First-principles data

Q: What does r2SCAN + Kubo-Greenwood on PBEsol geometries give for randomly placed Co atoms on Ti sites in TiSi2 [Fddd] (11.9 per 100 lattice sites, or 36% of the Ti sites, atoms at rest, averaged over directions)?
A: The residual (zero-temperature) resistivity is 227 micro-ohm cm and the specific residual resistivity of the defects ρ<sub>0</sub>/c is 19 μΩ cm per % of sites.